Computed values

PET-OMat-S (machine-learned potential) run on ordered Nb0.5Ta0.5W (P4mm, #99) finished: formation energy = -0.05 eV per atom
revTPSS run on neodymium palladium arsenide (NdPd2As2) (I4/mmm, #139) finished: magnetization M = 0.66 μB/atom
DFT-PBEsol run on indium aluminum arsenide (In2AlAs3) (Imm2, #44) finished: formation energy = -0.27 eV per atom
DFT-r2SCAN run on CuAl (P-6m2) finished: density of states N(E) averaged over approximately E_F ± 0.2 eV = 0.212 states/eV per atom, average electron speed at the Fermi level = 8.670 10⁵ m/s